K2TiF6 [Fm-3m] / HSE06 / calculated least direct gap 7.41 eV / density 2.65 g/cm³ / energy above competing phases 29 meV/atom; vs lab value: K2TiF6 (trigonal, P-3m1): density 3.012 g/cm³ (288 K)
CaTi2Se4 [C2/m] / r2SCAN / density 4.63 g/cm³ / energy above competing phases 38 meV/atom / cohesive energy 4.68 eV/atom / states at Fermi level 0.24 per eV per atom
elpasolite K2LiScF6 / the Bethe-Salpeter equation (on r²SCAN's bands) / binding energy of the lowest singlet exciton by the Bethe-Salpeter equation 3.438 eV / height of the first bright exciton above the lowest singlet 355 meV / total oscillator strength of the first bright exciton 0.91 per nm³ / best-polarised oscillator strength of the first bright exciton 0.9 per nm³ / height of the lowest singlet exciton above the lowest triplet 217.6 meV
Mg4Ni3O8 [I4/mmm] / PBE, unrelaxed / mean altermagnetic splitting in PBE 0.039 eV / largest altermagnetic splitting in PBE 0.24 eV / largest site moment in PBE 1.33 μB